{"compound": "aqueous-phase oxidative attack of H2O2 on the Ge–Ge bond of a Ge(OH)3-GeH3 cluster representing germanium", "system": "with 3 extra water molecules treated explicitly, 1 mol L⁻¹ etchant, oxidation via a multistep mechanism", "method": "ωB97M-V/C-PCM//B3LYP-D4", "remark": "this method missed its lab check", "G_rel of the reactant complex (RC) at 25 °C, with the infinitely separated reactants set to zero [kJ mol⁻¹]": 17.5, "relative Gibbs energy of the intermediate adduct (25 °C, separated reactants taken as zero) [kJ mol⁻¹]": 75.6, "free energy of the second transition state (formation of the Ge-O bond with cleavage of the Ge-Ge and O-O bonds) with respect to the isolated reactants at 25 °C [kJ mol⁻¹]": 111.4, "Gibbs free energy of the product complex relative to the separated reactants at 25 °C [kJ mol⁻¹]": -349.2}
{"compound": "aqueous cleavage of the Si-Si bond of SiH2(OH)-SiH2CH3 (a cluster model of carbon-doped silicon) by water", "system": "direct pathway with no adduct intermediate, in pure water, 3 extra water molecules treated explicitly", "method": "ωB97M-V/SMD//B3LYP-D4", "remark": "this method missed its lab check", "G_rel of the reactant complex (RC) at 25 °C, with the infinitely separated reactants set to zero [kJ mol⁻¹]": 15.7, "Gibbs energy at 25 °C of the activated complex (forming Si···O, breaking Si···Si, transfer of 4 H) minus that of the isolated reactants [kJ mol⁻¹]": 130.1, "Gibbs free energy of the product complex relative to the separated reactants at 25 °C [kJ mol⁻¹]": -92.3}
{"compound": "rupture of the SiH-Si backbond by OH⁻ in an aqueous medium at a dimer of Si(100) modeled as a Si9 cage with H termination", "system": "extra explicit waters: 3, etchant: 1 M, mechanism: associative", "method": "ωB97M-V/C-PCM//B3LYP-D4", "remark": "this method missed its lab check", "G_rel of the reactant complex (RC) at 25 °C, with the infinitely separated reactants set to zero [kJ mol⁻¹]": 39.3, "ΔG‡(TS1) vs. separated reactants (Si–O formation, 25 °C) [kJ mol⁻¹]": 44.6, "relative free energy ΔG of the adduct IM1 at 25 °C (separated reactants taken as zero) [kJ mol⁻¹]": 24.1, "free energy of the second transition state (Si–Si bond breaking) with respect to the isolated reactants at 25 °C [kJ mol⁻¹]": 41.1, "G_rel of intermediate 2 after bond scission and attachment of a new group to the center (25 °C, reference: separated reactants) [kJ mol⁻¹]": 20.7, "G(TS3, H transfer) − G(isolated reactants) at 25 °C [kJ mol⁻¹]": 28.8}
{"compound": "hydrolysis of the Si–F bond in Si(SiH3)3–F (a cluster model of halogen-etched silicon) in aqueous solution", "system": "pure water, 3 explicit water molecules added, via the associative pathway", "method": "ωB97M-V/C-PCM//B3LYP-D4", "remark": "this method missed its lab check", "G_rel of the reactant complex (RC) at 25 °C, with the infinitely separated reactants set to zero [kJ mol⁻¹]": 20.2, "relative Gibbs energy of the intermediate adduct (25 °C, separated reactants taken as zero) [kJ mol⁻¹]": 84.9, "relative Gibbs energy of TS2 at 25 °C (Si-F cleavage and 2 H transfers, separated reactants set to zero) [kJ mol⁻¹]": 89.4, "Gibbs free energy of the product complex relative to the separated reactants at 25 °C [kJ mol⁻¹]": 32.0}
{"compound": "aqueous ScF2(H2O)-OSc(OH)2(H2O) + HF reaction (Sc–O cleavage, Sc2O3 cluster model)", "system": "3 additional explicit H₂O, etchant at 1 mol L⁻¹, path starting with binding of the new group at the metal center", "method": "ωB97M-V/SMD//B3LYP-D4", "remark": "this method missed its lab check; includes the metal's uptake of water; the metal may hold too few waters; forms with a further bridge, which can be much lower, were left out", "G_rel of the reactant complex (RC) at 25 °C, with the infinitely separated reactants set to zero [kJ mol⁻¹]": -74.6, "ΔG‡(TS1) vs. separated reactants (Sc–F formation, 25 °C) [kJ mol⁻¹]": -59.2, "free energy at 25 °C of the intermediate with the bond unbroken and a new non-aqua ligand on the metal centre, relative to the isolated reactants [kJ mol⁻¹]": -126.2, "Gibbs free energy of the product complex relative to the separated reactants at 25 °C [kJ mol⁻¹]": -73.3}
{"compound": "water attack facilitated by H2SO4(aq) on the SiN_x model cluster Si(NHSiH3)3-NH2 with rupture of the Si–N bond", "system": "3 additional explicit water molecules, 1 M preassociated etchant, associative pathway", "method": "r²SCAN-D4/SMD//B3LYP-D4", "remark": "this method missed its lab check", "G_rel of the reactant complex (RC) at 25 °C, with the infinitely separated reactants set to zero [kJ mol⁻¹]": -24.9, "ΔG‡(TS1) vs. separated reactants (Si–O formation, 25 °C) [kJ mol⁻¹]": 12.4, "relative free energy ΔG of the adduct IM1 at 25 °C (separated reactants taken as zero) [kJ mol⁻¹]": -2.8, "TS2 free energy referenced to the free reactants (H-transfer step, T = 25 °C) [kJ mol⁻¹]": 3.6, "Gibbs free energy of the second intermediate (adduct) relative to the separated reactants at 25 °C [kJ mol⁻¹]": -3.2, "Gibbs free energy of the third intermediate (adduct) relative to the separated reactants at 25 °C [kJ mol⁻¹]": -42.9}
{"compound": "the aqueous oxidation of the Ge-Ge bond of Ge(OH)3-GeH3 (a cluster model of germanium) by HO2⁻", "system": "3 further explicit waters, etchant at 1 mol/L, multistep oxidation", "method": "LC-ωPBE-D3(BJ)/SMD//B3LYP-D4", "remark": "this method missed its lab check", "G_rel of the reactant complex (RC) at 25 °C, with the infinitely separated reactants set to zero [kJ mol⁻¹]": 9.7, "ΔG‡(TS1) vs. separated reactants (Ge–O formation, 25 °C) [kJ mol⁻¹]": 32.1, "relative Gibbs energy of the intermediate adduct (25 °C, separated reactants taken as zero) [kJ mol⁻¹]": 12.6, "Gibbs energy at 25 °C of the 2nd TS (forming bond Ge–O, breaking bonds Ge–Ge and O–O, 2 hydrogen transfers) minus that of the separated reactants [kJ mol⁻¹]": 101.8, "Gibbs free energy of the product complex relative to the separated reactants at 25 °C [kJ mol⁻¹]": -362.4}
{"compound": "aqueous-phase scission of the tin–oxygen bond in Sn(OH)3-OSn(OH)3 (a molecular model for SnO2) by the OH⁻ ion", "system": "microsolvated by 4 additional H2O, c(etchant) = 1 mol/L, bond hydrolysis", "method": "PBE0-D3(BJ)/SMD//B3LYP-D4", "remark": "this method missed its lab check; includes the metal's uptake of water; the metal may hold too few waters; forms with a further bridge, which can be much lower, were left out", "G_rel of the reactant complex (RC) at 25 °C, with the infinitely separated reactants set to zero [kJ mol⁻¹]": -113.3, "Gibbs free energy of activation for Sn–O bond cleavage at 25 °C relative to the separated reactants [kJ mol⁻¹]": -73.3, "Gibbs free energy of the product complex relative to the separated reactants at 25 °C [kJ mol⁻¹]": -88.2}
{"compound": "aqueous cleavage of the Si-O bond of Si(CH2Cl)(OH)2-OSiH3 (a cluster model of a low-k film or a silane's monolayer) by OH⁻", "system": "extra explicit waters: 3, etchant: 1 M, mechanism: associative", "method": "LC-ωPBE-D3(BJ)/SMD//B3LYP-D4", "remark": "this method missed its lab check", "G_rel of the reactant complex (RC) at 25 °C, with the infinitely separated reactants set to zero [kJ mol⁻¹]": -6.3, "relative Gibbs energy of TS1 (Si-O bond forming and H transfer, 25 °C, separated reactants taken as zero) [kJ mol⁻¹]": 50.5, "relative Gibbs energy of the intermediate adduct (25 °C, separated reactants taken as zero) [kJ mol⁻¹]": 14.9, "ΔG(isolated reactants → transition state 2) for cleavage of the Si–O bond at 25 °C [kJ mol⁻¹]": 39.3, "Gibbs free energy of the product complex relative to the separated reactants at 25 °C [kJ mol⁻¹]": -9.1}
{"compound": "SiH2F-H + CH3CO3H reaction (Si–H oxidation, aqueous)", "system": "with 3 extra water molecules treated explicitly, 1 mol L⁻¹ etchant, oxidation via a multistep mechanism", "method": "r²SCAN-D4/SMD//B3LYP-D4", "remark": "this method missed its lab check", "G_rel of the reactant complex (RC) at 25 °C, with the infinitely separated reactants set to zero [kJ mol⁻¹]": 21.7, "relative Gibbs energy of TS1 (Si-O bond forming and H transfer, 25 °C, separated reactants taken as zero) [kJ mol⁻¹]": 28.6, "relative Gibbs energy of the intermediate adduct (25 °C, separated reactants taken as zero) [kJ mol⁻¹]": 26.6, "Gibbs free energy of TS2 (H–O formation, Si–H and O–O cleavage, H transfer) relative to the separated reactants at 25 °C [kJ mol⁻¹]": 40.6, "Gibbs free energy of the product complex relative to the separated reactants at 25 °C [kJ mol⁻¹]": -423.7}
{"compound": "breaking of the Si-Sn bond in a cluster model of SiGeSn, SiH3-SnH3, on reaction with F⁻ in the aqueous phase", "system": "extra explicit waters: 3, etchant: 1 M, mechanism: associative", "method": "ωB97M-V/SMD//B3LYP-D4", "remark": "this method missed its lab check", "G_rel of the reactant complex (RC) at 25 °C, with the infinitely separated reactants set to zero [kJ mol⁻¹]": 32.0, "ΔG‡(TS1) vs. separated reactants (Si–F formation, 25 °C) [kJ mol⁻¹]": 58.0, "relative free energy ΔG of the adduct IM1 at 25 °C (separated reactants taken as zero) [kJ mol⁻¹]": 29.4, "G_rel of intermediate 2 after bond scission and attachment of a new group to the center (25 °C, reference: separated reactants) [kJ mol⁻¹]": 30.1, "Gibbs free energy change ΔG from the free reactants to the 3rd intermediate (bond broken, central atom bearing a new group) at 25 °C [kJ mol⁻¹]": 23.2, "Gibbs free energy of the fourth transition state (H transfer) relative to the separated reactants at 25 °C [kJ mol⁻¹]": 61.8}
{"compound": "breaking of the Si-N bond in a cluster model of SiBN, Si(NH2)3-NHBH2, on reaction with F⁻ in the aqueous phase", "system": "extra explicit waters: 3, etchant: 1 M, mechanism: associative", "method": "LC-ωPBE-D3(BJ)/SMD//B3LYP-D4", "remark": "this method missed its lab check", "G_rel of the reactant complex (RC) at 25 °C, with the infinitely separated reactants set to zero [kJ mol⁻¹]": 28.8, "ΔG‡(TS1) vs. separated reactants (Si–F formation, 25 °C) [kJ mol⁻¹]": 75.0, "relative Gibbs energy of the intermediate adduct (25 °C, separated reactants taken as zero) [kJ mol⁻¹]": 48.9, "Gibbs energy of the Si–N cleavage/H-transfer transition state TS2 at 25 °C relative to the reactants at infinite separation [kJ mol⁻¹]": 119.1, "Gibbs free energy of the product complex relative to the separated reactants at 25 °C [kJ mol⁻¹]": -5.7}